rock-salt PbSe (space group Fm-3m) by r2SCAN and r2SCAN+rVV10 => static permittivity 198; vs measured: static permittivity = 210 (298 K)
tetragonal B1 Cu2 Ga1 S4 (space group I-4, tetragonal) by r2SCAN => static permittivity 10
monoclinic Al2 Ge2 O7 (space group C2/c, monoclinic) by r2SCAN => static permittivity 7
orthorhombic O6 Rb1 Te2 Y1 (space group Pnma, orthorhombic) by r2SCAN => static permittivity 9
rhombohedral Nd1 Rb1 Se2 (space group R-3m, rhombohedral) by r2SCAN and r2SCAN+rVV10 => static permittivity 12
trigonal Al1 Ge1 O3 (space group P-31m, trigonal) by r2SCAN => static permittivity 8
C2H6KN4O4P (space group Fdd2) by r2SCAN and r2SCAN+rVV10 => static permittivity 5
orthorhombic Cr1 Ge1 O5 Y1 (space group Pbam, orthorhombic) by r2SCAN+U and HSE06 => static permittivity 12
rhombohedral F15 Sc1 Zr3 (space group R-3c, rhombohedral) by r2SCAN => static permittivity 10
MgInAlS4 (space group I-4) by r2SCAN => static permittivity 7
orthorhombic Ba1 P2 Sr1 Zn1 (space group Cmc2_1, orthorhombic) by r2SCAN and r2SCAN+rVV10 => static permittivity 17
triclinic Ba1 F6 Mo1 (space group P-1, triclinic) by r2SCAN+U and HSE06 => static permittivity 9